{"compound": "titanium(II) selenide (TiSe)", "space_group": "P-6m2", "method": "r²SCAN+D4", "shear modulus [GPa]": 88, "Young's modulus (Y) [GPa]": 214}
{"compound": "SbBrF2", "space_group": "Cmc21", "method": "at 0 K, r²SCAN+D4", "max. clamped EO coefficient r_ij [pm/V]": 22.98, "max. n³r^S [pm/V]": 187.1, "best-direction ratio of clamped n³r to the dielectric constant along the field [pm/V]": 22.42}
{"compound": "CeHfTaO6", "space_group": "P312", "system": "temperature: 300, mass of: Ta, mass: 92.9", "method": "Boltzmann equation in r²SCAN, with Ta's mass set to 92.9", "remark": "without scattering by spins", "Tr(κ_ph)/3 at room temperature from the phonon Boltzmann equation at the r2SCAN level, with one atomic species assigned a different mass [W m⁻¹ K⁻¹]": 5.22, "maximum directional κ_L at room temperature from the r2SCAN phonon Boltzmann transport equation with one element's mass modified [W m⁻¹ K⁻¹]": 5.66, "lattice thermal conductivity along the least conductive direction at room temperature (BTE, r2SCAN, one element's atomic mass modified) [W m⁻¹ K⁻¹]": 4.34, "lattice thermal conductivity anisotropy κ_max/κ_min at room temperature with one element's mass changed (BTE, r2SCAN)": 1.31, "r2SCAN BTE isotope-pure κ_ph at room temperature, averaged over directions, with one element assigned a different mass [W m⁻¹ K⁻¹]": 5.23, "lattice thermal conductivity along the a axis at room temperature from the Boltzmann transport equation in r2SCAN with the atomic mass of one element changed [W m⁻¹ K⁻¹]": 5.66}
{"compound": "V4O5", "space_group": "I4/m", "method": "r2SCAN", "maximum on-site magnetic moment [μ_B]": 1.69, "magnetization [T]": 0.00, "energy gain of the FM state over the most stable alternative spin configuration [meV per magnetic atom]": -282}
{"compound": "Sr2Zr7O16", "space_group": "P-1", "method": "HSE06", "calculated bandgap energy [eV]": 5.26}
{"compound": "Si2Se3", "space_group": "P-31m", "method": "r2SCAN", "volume per atom [Å^3/atom]": 28.0}
{"compound": "CuAg2Zn3", "space_group": "P4/mmm", "method": "r2SCAN", "volume per atom [Å^3/atom]": 14.5}
{"compound": "MgMoSeO6", "space_group": "P21212", "method": "an optimally tuned hybrid (PBE-based)", "tuned SR EXX fraction [%]": 20.4, "Wannier spread Ω of the orbital used for tuning [Å²]": 1.16}
{"compound": "chalcopyrite zinc germanium diarsenide", "space_group": "I-42d", "method": "r2SCAN", "volumetric mass density [g/cm^3]": 5.30, "energy relative to competing phases [meV atom⁻¹]": -61, "cohesive energy E_c [eV per atom]": 2.99, "experiment": "density = 5.32 g/cm³ (chalcopyrite)"}
{"compound": "LaSeS", "space_group": "Pnma", "system": "temperature: 300", "method": "Boltzmann equation in PET-MAD, on a structure that the potential relaxed and DFT didn't", "off-diagonal share of the lattice thermal conductivity at room temperature in an MLIP-based BTE calculation [%]": 9.40, "relative contribution of four-phonon processes to the scattering of heat-carrying modes at room temperature, from the Boltzmann transport equation with a machine-learned potential [%]": 4.6, "Λ_50 at room temperature (phonon BTE, MLIP) [nm]": 14.8, "MLIP lattice thermal conductivity in the a direction at room temperature from the phonon BTE [W m⁻¹ K⁻¹]": 1.97, "lattice contribution to the thermal conductivity along b at room temperature (Boltzmann transport, ML interatomic potential) [W m⁻¹ K⁻¹]": 1.53, "lattice thermal conductivity along the c axis at room temperature (BTE, MLIP) [W m⁻¹ K⁻¹]": 1.98}
{"compound": "LuScPdB3C3Bi", "space_group": "R3", "method": "r2SCAN", "bulk modulus [GPa]": 112}
{"compound": "(1 1 0) CoGaAl2 surface", "space_group": "Cmcm", "method": "r2SCAN", "γ_surf [J/m2]": 1.41}
{"compound": "MgZn4Be3Te8", "space_group": "P-4", "method": "HSEsol", "enthalpy of formation [eV per atom]": -0.58}
{"compound": "Ir2Si", "space_group": "Fm-3m", "method": "G0W0 from r²SCAN", "G0W0 electron lifetime at 2 eV [fs]": 7.3, "electron IMFP at 2 eV (G0W0) [nm]": 7.2, "electron IMFP at 5 eV (G0W0) [nm]": 2.7, "hot-hole lifetime at 2 eV (G0W0) [fs]": 2.6, "hot-hole inelastic mean free path λ_h at 2 eV from one-shot GW [nm]": 1.0}
{"compound": "molybdenum dioxydifluoride (MoO2F2)", "space_group": "Fmm2", "method": "r²SCAN+rVV10", "shear modulus [GPa]": 32, "Young's modulus (Y) [GPa]": 76}
{"compound": "La2BiO2", "space_group": "Cmcm", "method": "r²SCAN+rVV10", "volume per atom [Å^3/atom]": 23.3}
{"compound": "MnNi4Ga2Al", "space_group": "R-3m", "method": "r²SCAN, with independent particles", "extinction coefficient k of the film at 193 nm": 2.12, "film n at 193 nm": 1.97, "thickness needed to block 193 nm light to OD 3 [nm]": 50}
{"compound": "Ca4Ti3O10", "space_group": "Pbca", "method": "r2SCAN", "calculated E_g (direct) [eV]": 2.92}
{"compound": "sodium auride (NaAu)", "space_group": "P63/mmc", "method": "HSE06 with spin-orbit coupling", "E_g (HSE06+SOC) [eV]": 0.00, "E_inv (HSE06, negative for inverted bands) [eV]": -2.53, "topological energy gap from the HSE06 hybrid functional [eV]": 0.00}
{"compound": "(0 0 1) SrPd2Al2 surface", "space_group": "P4/nmm", "method": "r2SCAN", "γ_surf [J/m2]": 1.05}
{"compound": "Lu3Cu3Sb4", "space_group": "I-43d", "system": "temperature: 600, bands: hse06, carriers: holes, doping: 19", "method": "AMSET without the carriers' screening of phonons (r²SCAN's bands fitted to HSE06's, with spin-orbit coupling)", "p-type Seebeck coefficient S (10¹⁹ cm⁻³, 600 K, AMSET) [μV/K]": 440, "p-type PF_max (AMSET, 600 K) [μW/(cm K²)]": 62.8, "doping-optimised p-type AMSET power factor along the most favourable axis at 600 K [μW/(cm K²)]": 62.8, "p-type power factor anisotropy at 600 K (AMSET, best-axis peak over worst-axis value at the same doping)": 1.0, "figure of merit zT at 600 K and optimal hole doping, using an assumed value of κ_l": 1.52}
{"compound": "Pt7I8Br6", "space_group": "Cmce", "method": "HSE06", "calculated E_g (direct) [eV]": 0.52, "calculated E_g^SOC [eV]": 0.47}
{"compound": "Cu3Ti2O6", "space_group": "C2/m", "method": "r²SCAN+U", "remark": "the magnetic order is undecided", "maximum on-site magnetic moment [μ_B]": 0.69, "magnetization [T]": 0.00, "energy gain of the FM state over the most stable alternative spin configuration [meV per magnetic atom]": -0.3}
{"compound": "RaHfSe3", "space_group": "C2/m", "method": "HSE06", "calculated bandgap energy [eV]": 0.57}
{"compound": "Zn13Sb10", "space_group": "C2", "system": "temperature: 600, bands: hse06, carriers: holes, doping: 19", "method": "strained cells' levels (r²SCAN, without spin-orbit coupling)", "DP constant for holes [eV]": 1.5}
{"compound": "baddeleyite (zirconium oxide)", "method": "r2SCAN", "lattice thermal conductivity κ_a at room temperature from r2SCAN BTE calculations [W m⁻¹ K⁻¹]": 9.85, "lattice thermal conductivity along the b axis at room temperature (BTE, r2SCAN) [W m⁻¹ K⁻¹]": 11.65, "κ_L along c at room temperature (r2SCAN-BTE) [W m⁻¹ K⁻¹]": 9.04, "phonon mean free path at 50% cumulative lattice thermal conductivity at room temperature (BTE, r2SCAN) [nm]": 25.1, "isotopically pure average lattice thermal conductivity at room temperature (r2SCAN, BTE) [W m⁻¹ K⁻¹]": 10.37, "four-phonon contribution to the total scattering rate of heat-carrying phonons at room temperature (BTE, r2SCAN) [%]": 4.4, "experiment": "thermal conductivity = 7.1 W/(m K) (monoclinic, ceramic, 298 K), thermal conductivity = 7.1 W/(m K) (monoclinic, ceramic, 298 K, undoped)"}
{"compound": "α-germanium(II) selenide", "space_group": "Pnma", "method": "HSE06 with spin-orbit coupling where it matters, over all directions", "conduction-band effective mass [m0]": 0.32}
{"compound": "ordered WTe0.5S1.5", "space_group": "Pm", "system": "temperature: 300", "method": "Boltzmann equation in r²SCAN+rVV10", "average lattice thermal conductivity at room temperature (r2SCAN+rVV10) [W m⁻¹ K⁻¹]": 34.75, "κ_lat along the lowest-conductivity axis (T = 300 K, BTE, r²SCAN) [W m⁻¹ K⁻¹]": 2.45, "ratio of largest to smallest principal lattice thermal conductivity at room temperature from the phonon Boltzmann equation at the r²SCAN level": 24.03, "average phonon broadening relative to mode frequency at room temperature from the BTE with the r2SCAN functional [%]": 0.18, "fractional contribution of intermode tunnelling to κ_ph at room temperature from the phonon Boltzmann equation in r2SCAN [%]": 0.07}
{"compound": "ordered Ba0.25Sr0.75BeSi", "space_group": "P-3m1", "method": "HSE06", "calculated bandgap energy [eV]": 0.00}
{"compound": "Al3Ti4Ta2NbO20", "space_group": "Cm", "method": "r2SCAN", "volume per atom [Å^3/atom]": 10.3}
{"compound": "Li4Cu2Te3", "space_group": "P-3m1", "method": "r²SCAN+D4", "magnetization M [μB/atom]": 0.00}
{"compound": "AuScS2", "space_group": "Pnma", "method": "r²SCANh", "high-frequency dielectric constant": 7.86, "wavenumber of the lowest optical phonon at the Γ point [cm^-1]": 40, "highest Γ-point phonon frequency including LO–TO splitting [cm^-1]": 403}